Computed values

crystal & system & functional & remark & solution energy E$_{sol}$ referenced to C-type Gd$_2$O$_3$ and monoclinic ZrO$_2$ [eV per Gd] & change in the vacuum level difference across the slab relative to the undoped slab (surface closer to the dopants minus surface farther away) [eV] \\
\hline
isolated slab with 6 metal-atom layers built from bulk P21/c ZrO$_2$ in the (111) orientation & clean surfaces, 2 Gd substituting for Zr and 1 O vacancy per 49 Å² cell, dopants in the surface cation layer & r²SCAN+rVV10 & not checked against measurements & -0.325 & -0.28 \\